Computed values

Within r²SCAN, cubic Co4Y3Si4 (I-43m, no. 217) is found to have a largest magnetic moment from the spin density integrated over an atomic sphere of 0.89 Bohr magnetons and a stabilization energy of the best altermagnetic state over the best competing magnetic state of -64 meV per magnetic atom.
Within r²SCAN+U+rVV10, monoclinic Ni5Te4O12Br2 (C2/c, no. 15) is found to have a largest magnetic moment from the spin density integrated over an atomic sphere of 1.70 Bohr magnetons and a stabilization energy of the best altermagnetic state over the best competing magnetic state of -3.1 meV per magnetic atom.
Within r²SCAN, MnFeRuGe (F-43m) is found to have a largest magnetic moment from the spin density integrated over an atomic sphere of 3.26 Bohr magnetons.
MnPO3F·2H2O (P-1) was studied in r²SCAN+U+rVV10, where its largest magnetic moment from the spin density integrated over an atomic sphere equals 4.28 Bohr magnetons.
orthorhombic MnCsN2 (Cmce, no. 64) was studied in r²SCAN, where its largest magnetic moment from the spin density integrated over an atomic sphere equals 1.10 Bohr magnetons.
tetragonal Ir4FeY2Si3 (P-4m2, no. 115) was studied in r²SCAN, where its largest magnetic moment from the spin density integrated over an atomic sphere equals 2.83 Bohr magnetons.
Within r²SCAN+U, CoCr(BO3)2 (R-3) is found to have a largest magnetic moment from the spin density integrated over an atomic sphere of 2.46 Bohr magnetons.
tetragonal VRb2Cl4F (P4/mmm, no. 123) was studied in r²SCAN+U+rVV10, where its largest magnetic moment from the spin density integrated over an atomic sphere equals 1.55 Bohr magnetons.